Simulation summary

Crystal; System; Theory; Remark; Result
H-covered Ge(111); "reaction GaCl3(g) + H* → GaCl2* + HCl(g) (exchange with a surface group; the two bonds swap partners) at a surface Ge atom, 1.25 nm² cell"; r2SCAN+rVV10; not checked against measurements; "adsorption energy before reaction (negative if bound) -0.68 eV; reaction energy (from the separated reactants to the separated products) 0.05 eV; reaction energy (from the separated reactants to the adsorbed products, before desorption) -0.32 eV; desorption energy of the gaseous product 0.37 eV"
low quartz SiO2(10-10) with 7.6 vicinal silanols per square nanometre; "etch step (*O)SiF3 + HF(g) → *OH + SiF4(g) (HF breaking the last Si-O back bond; once the site has reacted with 2 HF), 1.31 nm² cell"; HSE06-D3(BJ)//r2SCAN+rVV10 with a ωB97M-V cluster correction; not checked against measurements; "adsorption energy before reaction (negative if bound) -0.57 eV; reaction energy (from the separated reactants to the separated products) -0.21 eV; reaction energy (from the separated reactants to the adsorbed products, before desorption) -0.53 eV; desorption energy of the gaseous product 0.32 eV"
H-terminated Si(100)-(2×1) (one H per dimer atom); "etch step H2O2(g) → H2O (near the surface, with no covalent bond to it) + O (on a further Si and a further Si), with the surface's Si-Si parted (the first reaction of H2O2 near the Si-Si dimer bond of (*Si)2(*SiH)SiH; biaxially strained by -2%), 1.14 nm² cell"; RPBE//r2SCAN+rVV10; not checked against measurements; "adsorption energy before reaction (negative if bound) 0.10 eV; reaction energy (from the separated reactants to the product) -4.51 eV"
otherwise clean InN(11-20); "reaction H2(g) + CH3* → H* + CH4(g) (exchange with a surface group; the molecule's H atom bonds to the surface group's C atom, and the rest of the molecule stays on the surface) at a surface In atom, a neighbouring N bears H, 1.40 nm² cell"; r2SCAN+rVV10; not checked against measurements; "adsorption energy before reaction (negative if bound) -0.14 eV; reaction energy (from the separated reactants to the separated products) 0.07 eV; reaction energy (from the separated reactants to the adsorbed products, before desorption) -0.29 eV; desorption energy of the gaseous product 0.36 eV"
am-HfO2 with 6.7 F per nm² of surface; ligand transfer F* + BBr3 → Br* + BFBr2, which hands Br to a top Hf atom (originally bonded to 5 F and 1 O), 1.19 nm² cell; HSE06-D3(BJ)//r2SCAN+rVV10; "not checked against measurements; one patch of a glass that a learned potential made; the surface is metastable, as it has a lower form"; "adsorption energy before reaction (negative if bound) -1.51 eV; reaction energy (from the separated reactants to the separated products) -0.50 eV; reaction energy (from the separated reactants to the adsorbed products, before desorption) -0.67 eV; desorption energy of the gaseous product 0.18 eV"
β-Si3N4(0001) with a mixed termination of 6.0 OH nm⁻² and 6.0 NH nm⁻²; "etch step (*N)Si(OH)3 + H2O(g) → *NH + Si(OH)4(g) (H2O breaking the last Si-N back bond; once the site has reacted with 2 H2O), 1.50 nm² cell"; HSE06-D3(BJ)//r2SCAN+rVV10 with a CCSD(T) cluster correction; "not checked against measurements; the reference surface relaxed to a lower form; the surface is metastable, as it has a lower form"; "adsorption energy before reaction (negative if bound) -0.59 eV; reaction energy (from the separated reactants to the separated products) 0.01 eV; reaction energy (from the separated reactants to the adsorbed products, before desorption) -1.10 eV; desorption energy of the gaseous product 1.11 eV"
amorphous Al2O3 slab carrying 7.2 F atoms per nm² of surface; etch step HBr(g) → Br (on 1 Al) + H (on 1 O), with the surface's O-Al and O-Al parted (HBr splitting its H-Br bond, starting over Al and O), 1.11 nm² cell; r2SCAN+rVV10; "not checked against measurements; one patch of a glass that a learned potential made; the surface is metastable, as it has a lower form"; adsorption energy before reaction (negative if bound) -0.64 eV
GaSb(110) (clean surface); etch step HF(g) → F (on 1 Ga) + H (on 1 Sb) (HF splitting its H-F bond, starting over Ga and Sb), 1.58 nm² cell; r2SCAN+rVV10; not checked against measurements; "adsorption energy before reaction (negative if bound) -0.46 eV; reaction energy (from the separated reactants to the product) -0.46 eV"
clean InAs(001)-β2(2×4); reaction PH2C(CH3)3(g) → PHC(CH3)3* + H* (dissociative adsorption) at the two atoms of one dimer (bare As and bare As), the dimer is a top one, 2.96 nm² cell; rev-vdW-DF2//r2SCAN+rVV10; "not checked against measurements; the adsorbed state is at another site"; adsorption energy before reaction (negative if bound) -0.96 eV
hydroxylated ZnO (wurtzite) (0001), 5.6 bridging OH/nm^2; "reaction O-InMe(dmp)* + H2O → O-In(OH)(dmp)* + CH4 (co-reactant's ligand exchange; following O-H* + InMe2(dmp) → O-InMe(dmp)* + CH4; the grafted In is bonded to one O and one OH of the surface; dmp = 3-dimethylaminopropyl), 1.08 nm² cell"; ωB97M-V//r2SCAN+rVV10; "not checked against measurements; the polar slab has an unscreened field; the reference surface relaxed to a lower form"; "adsorption energy before reaction (negative if bound) -0.99 eV; reaction energy (from the separated reactants to the separated products, at the best site found) -0.79 eV"
HfF4 surface with (100) orientation; "ligand transfer F* + BCl3 → Cl* + BFCl2, which hands Cl to a top Hf atom (originally bonded to 6 F; already with 2 Cl in place of as many F), 1.52 nm² cell"; ωB97M-V//r2SCAN+rVV10; not checked against measurements; adsorption energy before reaction (negative if bound) -0.33 eV
H-terminated GaN(0001) apart from the reaction site; "reaction H2O(g) + Cl* → OH* + HCl(g) (exchange with a surface group; the molecule's H atom bonds to the surface group's Cl atom, and the rest of the molecule stays on the surface) at a surface Ga atom, H on three top atoms in four, a neighbouring Ga bears H, 1.05 nm² cell"; RPBE//r2SCAN+rVV10; not checked against measurements; "adsorption energy before reaction (negative if bound) -0.89 eV; reaction energy (from the separated reactants to the separated products) 0.78 eV"